DFT results

Within DFT (LDA), ilmenite zinc tin trioxide is found to have a conduction-band effective mass of 0.17 m_e. MgZnO2 (space group R3m) (+2.4% biaxial strain in the (0001) plane) was studied in PBEsol+D3(BJ), where its conduction-band effective mass equals 0.23 m_e. YScAl<sub>4</sub>N<sub>6</sub> (space group Cm) was studied in SCAN, where its conduction-band effective mass equals 0.44 m_e. K<sub>2</sub>AgBi (space group Cmcm) (-1.5% uniaxial deformation along [100]) was studied in GLLB-SC, where its conduction-band effective mass equals 0.21 m_e. Within DFT (PBEsol), HfZrGe2O8 (space group I-4m2) is found to have a conduction-band effective mass of 0.49 m_e. MgCdZn<sub>4</sub>O<sub>6</sub> (space group P2/m) was studied in DFT (r2SCAN), where its conduction-band effective mass equals 0.22 m_e. MgHg<sub>3</sub>Ge<sub>2</sub>Se<sub>8</sub> (space group C2) was studied in DFT (r2SCAN), where its conduction-band effective mass equals 0.11 m_e. Within DFT (LDA), PbMg<sub>2</sub>I<sub>6</sub> (space group R3m) (uniaxial strain ∥ [0001]: -2.4%, transverse dimensions constant) is found to have a conduction-band effective mass of 0.46 m_e. TiPb3O6 (space group P4/mmm) was studied in DFT (LDA), where its conduction-band effective mass equals 0.23 m_e. antimony(III) selenide (space group Pnma) (biaxially strained by -2% in the (100) plane) was studied in PBE+D3(BJ) (remark: doubtful), where its conduction-band effective mass equals 0.32 m_e. As measured, unstrained Sb2Se3 (Pnma) has an electron mass of 2.2 m_e. Within DFT (PBE), W<sub>3</sub>MoO<sub>12</sub> (space group Pmm2) (remark: doubtful) is found to have a conduction-band effective mass of 0.24 m_e. Within DFT (LDA), YScInN<sub>3</sub> (space group I4mm) (remark: doubtful) is found to have a conduction-band effective mass of 0.26 m_e. Within DFT (r2SCAN), CaSrZr<sub>2</sub>O<sub>6</sub> (space group P4/mmm) is found to have a conduction-band effective mass of 0.52 m_e. Si<sub>2</sub>GeO<sub>6</sub> (space group C2) (+2.4% biaxial strain parallel to (001), zero out-of-plane strain) was studied in rev-vdW-DF2, where its conduction-band effective mass equals 0.53 m_e. Within GLLB-SC, alpha-quartz SiO2 (space group P3221) is found to have a conduction-band effective mass of 0.54 m_e. Experimentally, SiO2 (amorphous) has an electron mass of 0.5 m_e (film, tunnelling effective mass, thermally grown thin oxide, Fowler-Nordheim tunnelling). zinc silicon nitride (space group R3m) was studied in DFT (PBEsol), where its conduction-band effective mass equals 0.22 m_e. Within GFN1-xTB (tight binding), SnSi5C6 (space group Cm) (+2.4% biaxial strain in the (001) plane, other dimensions held) (remark: doubtful) is found to have a conduction-band effective mass of 0.49 m_e. Mg<sub>3</sub>Cd<sub>3</sub>P<sub>4</sub> (space group P-42m) was studied in DFT (PBEsol), where its conduction-band effective mass equals 0.07 m_e. Within DFT (LDA), alpha-silver aluminium oxide is found to have a conduction-band effective mass of 0.32 m_e. TaVO<sub>5</sub> (space group Cmcm) (at the lattice parameters of TaNbO<sub>5</sub>) was studied in DFT (r2SCAN) (remark: doubtful), where its conduction-band effective mass equals 0.94 m_e. Na<sub>2</sub>TaNbO<sub>6</sub> (space group P4/m) was studied in DFT (LDA), where its conduction-band effective mass equals 0.41 m_e. AlB<sub>5</sub>N<sub>6</sub> (space group R32) (biaxially strained by -1% in the (0001) plane) was studied in DFT (LDA) (remark: doubtful), where its conduction-band effective mass equals 1.01 m_e. alpha-trisilicon tetranitride (+0.8% uniaxial deformation along [0001]) was studied in GFN1-xTB (tight binding), where its conduction-band effective mass equals 0.92 m_e. Experimentally, Si3N4 (amorphous) has an electron mass of 0.5 m_e (film, approximate value). Within DFT (PBE), In<sub>2</sub>AuCl<sub>3</sub> (space group P-3m1) is found to have a conduction-band effective mass of 0.31 m_e. Within SCAN, PbGe<sub>2</sub>SiO<sub>8</sub> (space group P2) is found to have a conduction-band effective mass of 0.19 m_e. CsNaTa<sub>2</sub>O<sub>6</sub> (space group P4/mmm) was studied in LAK (remark: doubtful), where its conduction-band effective mass equals 0.47 m_e. PbSnI<sub>4</sub> (space group R-3m) (biaxially strained by +1% in the (0001) plane) was studied in rev-vdW-DF2, where its conduction-band effective mass equals 0.34 m_e. Within vdW-DF2, hafnium zirconate (space group Pmmn) (shear strain of +4.5% between the [100] and [001] directions) (remark: doubtful: the differences between the cells may be largely numerical noise or rounding) is found to have a conduction-band effective mass of 1.00 m_e. Rb<sub>4</sub>Si<sub>2</sub>GeCS<sub>2</sub> (space group Cm) was studied in PBE+D3 (remark: doubtful), where its conduction-band effective mass equals 0.26 m_e. Within GLLB-SC, Sn<sub>4</sub>S<sub>5</sub>Se<sub>3</sub> (space group P3m1) is found to have a conduction-band effective mass of 0.35 m_e. Ge<sub>2</sub>Ga<sub>2</sub>O<sub>5</sub> (space group P-3m1) was studied in rev-vdW-DF2, where its conduction-band effective mass equals 0.97 m_e. In<sub>2</sub>GaAl<sub>3</sub>N<sub>6</sub> (space group Cm) (+0.8% uniaxial deformation along [010]) was studied in DFT (PBEsol), where its conduction-band effective mass equals 0.19 m_e.